{"compound": "W2Nb2Ge3Si5", "space_group": "Pmm2, #25", "system": "Sb at the Ge position (Sb(Ge)) (site 2 of 3), 1 in every 6 substituted", "method": "rSCAN", "remark": "doubtful: it includes the strain energy of another functional's geometry", "substitution energy [eV]": 0.9}